[DFT (PBEsol)] Sc2Si2Se7 in C2/m (remark: doubtful: the gap is so narrow that the bands may be inverted): me* = 0.27 m₀
[r2SCAN meta-GGA] Pb3MgSe4 in R-3m: me* = 0.25 m₀
[HSE06 hybrid DFT] Ca2SnSiAs4 in I-4: me* = 0.53 m₀
[r2SCAN meta-GGA] BaSrCa2S4 in Cmmm (remark: doubtful): me* = 0.44 m₀
[r²SCAN+rVV10] Sn2BiNbO6 in R3: me* = 1.11 m₀
[GLLB-SC] MgCd3Se2Te2 in Amm2: me* = 0.12 m₀
[r2SCAN meta-GGA] Zn5S2Te3 in Imm2: me* = 0.14 m₀
[DFT (PBEsol)] SrCaSn in F-43m: me* = 0.44 m₀
[mBEEF] YGaSe2 in Pm (remark: doubtful): me* = 0.12 m₀
[DFT (PBEsol)] ZnAl6SnN8 in P-42m: me* = 0.27 m₀
[LAK] LiVTe2 in P63/mmc (remark: doubtful: the gap is so narrow that the bands may be inverted): me* = 0.90 m₀
[SCAN+rVV10] Li4Ba2Ca2Sb3As in Cm (remark: doubtful): me* = 0.42 m₀
[r2SCAN meta-GGA] Cd2VO4 in C2/m (remark: doubtful): me* = 0.36 m₀
[LMBJ] Ag2CdSnTe3Se in Cm: me* = 0.10 m₀
[vdW-DF3-opt1] sodium tetraselenophosphate in Pmn2_1: me* = 0.37 m₀
[DFT (PBEsol)] Li3TaSe4 in P-43m (remark: doubtful): me* = 1.58 m₀
[r²SCAN+D3(BJ)] AlGaTe3 in Cmc2_1 (remark: doubtful): me* = 0.27 m₀
[mBJ] Ga4SnSb2Se in I-42m: me* = 0.05 m₀
[DFT (PBEsol)] CdZn7S7Se in P3m1: me* = 0.15 m₀
[r²SCAN+rVV10] LaCu2InO4 in P-3m1: me* = 0.48 m₀
[DFT (PBEsol)] ZnNi5V4O16 in C2/m (remark: doubtful): me* = 4.11 m₀
[HISS+SOC] SrLiSb in P-6m2: me* = 0.54 m₀
[DFT (PBEsol)] Cd3SeSTe in C222_1: me* = 0.06 m₀
[DFT (PBEsol)] AgTlSnCl3F3 in P1: me* = 1.22 m₀
[TASK] KRhS2 in R-3m: me* = 0.53 m₀
[HSE06 hybrid DFT] Cd4ZnSTe4 in R3m: me* = 0.13 m₀
[HSE06 hybrid DFT] SnZnS2 in R3m: me* = 0.49 m₀
[r²SCAN+D3(BJ)] MgGeP2O8 in C2/m: me* = 0.58 m₀
[vdW-DF2] Mg3Zn2S3Se2 in Cm: me* = 0.19 m₀
[LAK] Al3SbS4Se2 in Cm: me* = 1.49 m₀
[r²SCAN+D3(BJ)] Li2LuYSe4 in P2/m (remark: doubtful): me* = 0.44 m₀
[HSE06 hybrid DFT] NaLi2WO3F3 in R3: me* = 4.18 m₀